We ran HSE06 on As$_{N}$-Ca$_{Ga}$ in hexagonal gallium nitride (charge +2, spin 1/2, about C1 symmetry, nucleus: As with 1 N at 1.88 Å and 2 Ga at 2.36 to 2.38 Å, part of the defect and with the most spin) and found that its quadrupole coupling constant e²qQ/h of ⁷⁵As is -227 MHz, its asymmetry parameter η is 0.42, its integrated spin magnetization in the atom's Voronoi volume is 0.443 electrons, its s contribution to the site's PAW-sphere spin magnetisation is 0.009 electrons, its p-projected spin magnetization within the atom's PAW sphere is 0.254 electrons and its d contribution to the site's PAW-sphere spin magnetisation is 0.003 electrons.

When a C atom (in C3H8N; bonded to 3 H and N) of reacted Ti(NEtMe)4 (split into C9H24N3Ti (on Si and Ti) and C3H8N (on Ti)) on bare (001) surface of C54-TiSi$_{2}$ (θ = 0.64 nm⁻²) is calculated with RPBE ΔSCF on r2SCAN+rVV10 geometries (remark: its lab check passed, but had no case like this; the thin slab distorts; the surface is metastable, as it has a lower form; other products may be lower), the C 1s core-level binding energy (CLBE, Fermi-level reference, aligned to one measured peak) is 285.23 eV.

We ran LAK ΔSCF on r2SCAN geometries on a Ga atom (with a share of the trapped electrons; neighbours O at 1.86, 1.90 and 1.95 Å; nearest metal Zn at 2.40 Å; 4.0 Å from the defect) at interstitial H (charge -1; as a hydroxyl; nearest metals Zn at 2.4 Å, Ga at 2.4 Å, Zn at 2.4 Å, Zn at 2.6 Å and Ga at 3.2 Å) in amorphous gallium-zinc oxide (1:1 Ga:Zn) (remark: not checked against measurements; a learned potential made the glass; metals trap two of the electrons; includes a lasting rearrangement of the glass; without the cell's charged background, about 0.2 eV higher per unit of positive charge) and found that its Ga 2p XPS binding energy shift vs. the mean over Ga atoms in the defect-free film is -0.68 eV.

We ran PBEsol on r2SCAN+rVV10 geometries on an orthorhombic (Pca2_1) Hf$_{0.5}$Zr$_{0.5}$O$_{2}$(001) ferroelectric capacitor with Zr(0001) electrodes at zero bias (ordered alloy, 8 cation layers thick, Zr (hcp) strained to the film's in-plane lattice, single-domain state, abrupt interfaces, polarization zero at cubic fluorite) (remark: the same calculation in r2SCAN+rVV10 missed its lab check; the electrode is strained by up to 6.6%; an electrode reconstructed; includes any change in the interface's bonding) and found that its n-type Schottky barrier for P away from the electrode relative to P toward it is -0.58 eV.

We ran DLPNO-CCSD(T)/CBS//B3LYP-D4 plus ωB97M-V/SMD solvation on the cleavage of the Ge–Si bond by HF in water for the Ge(SiH$_{3}$)(OH)$_{2}$-SiH$_{3}$ cluster model of SiGe (1 additional explicit water molecule(s), etchant 1 mol/L, direct mechanism without adduct) (remark: this method missed its lab check) and found that its ΔG$_{RC}$ relative to isolated reactants (T = 25 °C) is 21.0 kJ mol⁻¹, its ΔG‡ relative to separated reactants (Ge-F forming, Ge-Si breaking, H transfer, 25 °C) is 203.5 kJ mol⁻¹ and its Gibbs free energy of the product complex relative to the separated reactants at 25 °C is -18.7 kJ mol⁻¹.

We ran r2SCAN+rVV10 on initially bare amorphous HfO2, after adsorbing 10.0 HCl per nm² (1.20 nm² cell) (remark: a rebuilt layer, which a real surface needn't reach; from a provisional projection; one patch of a glass that a learned potential made) and found that its average ICOHP of the intact Hf–O back bonds before surface modification (lifted surface Hf bonded to 3 added Cl) is -5.42 eV and its ICOHP_avg of retained Hf–O back bonds following the modification step (lifted surface Hf coordinated by 3 introduced Cl) is -5.47 eV.

When the reaction PH2C(CH3)3(g) → PHC(CH3)3* + H* (dissociative adsorption) at neighbouring atoms of two dimers in one row (bare Ge and bare Ge) on clean Ge(001)-(2×1) surface (slab model with a 2.56 nm² lateral cell) is calculated with r2SCAN+rVV10, the zero-point correction to E$_{a}$ from the adsorbed state is -0.13 eV, the difference in zero-point energy between the transition state and the separated reactants is -0.09 eV, the ΔE$_{ZPE}$ of adsorption, prior to reaction is 0.04 eV and the change in the product's energy relative to the separated reactants on including ZPE is -0.02 eV.

When the metal atom (of those within 4 Å) whose 1s level changes most at an O vacancy (charge +2) in amorphous indium-gallium oxide (3:1 In:Ga) is calculated with HSE06 on r2SCAN geometries (remark: such values missed their lab check, which had only other elements; a learned potential made the glass; some sites aren't minima in HSE06; some sites include a lasting rearrangement of the glass), the mean abs(C_Q) of ¹¹⁵In bonded to 6 O (5 sites) is 196 MHz.

We ran r2SCAN on B$_{Al}$-N$_{i}$ in 2H-aluminum nitride (charge +1, Cs symmetry, atom: the defect's B, with 4 N as neighbours) (remark: the ground state's spin is unsure) and found that its highest local vibrational mode (LVM) frequency with only this atom allowed to move is 704 cm^-1, its single-atom vibrational frequency along the axis of intermediate stiffness with all other atoms frozen is 671 cm^-1 and its Einstein wavenumber along the softest principal axis (all other atoms fixed) is 654 cm^-1.

We ran r2SCAN on HSE06 geometries on an Au$_{Ga}$ center in cubic gallium arsenide (charge 0, spin 1, about C3v symmetry, nucleus: As with 3 Ga at 2.43 to 2.46 Å and 1 Au at 2.53 Å, 2.53 Å from the atom with the most spin, mean of 3 alike) (remark: the ground state is unsure; sensitive to the k-mesh; the isotropic part lacks core polarization; in a test radical the isotropic part was over 25% off the all-electron value) and found that its A$_{iso}$(⁷⁵As) is 62.8 MHz and its ⁷⁵As dipolar hyperfine coupling A$_{dip}$ (A∥ = A$_{iso}$ + 2A_dip) is 38.6 MHz.

When the reaction O-H* + O-ZnEt* → (O)2Zn* + C2H6 (later ligand exchange; following O-H* + ZnEt2 → O-ZnEt* + C2H6; the grafted Zn is bonded to one O and one OH of the surface) on hydroxylated rutile SnO2(110), with 4.7 terminal OH and 4.7 bridging OH per nm² (1.29 nm² cell) is calculated with HSE06-D3(BJ)//r2SCAN+rVV10 (remark: r2SCAN+rVV10 missed its lab check on barriers; sensitive to the slab's thickness), the barrier height is 0.83 eV and the reverse activation energy from the adsorbed products is 0.77 eV.

We ran PBEsol ΔSCF on r2SCAN+rVV10 geometries on an N atom (in C6H18N3Si; bonded to 2 C and Si, and to Si of the surface; N-C 1.49 to 1.50 Å, N-Si 2.02 Å, N-surface Si 1.81 Å) of reacted SiH(NMe2)3 (split into C6H18N3Si (on N and Si) and H (on N)) on bare β-Si3N4(0001) (coverage 0.67 per nm²) (remark: not checked against measurements; the surface is metastable, as it has a lower form; other products may be lower) and found that its N 1s core-level shift relative to N bonded to 2 C and Si in gas-phase SiH(NMe2)3 is 1.80 eV.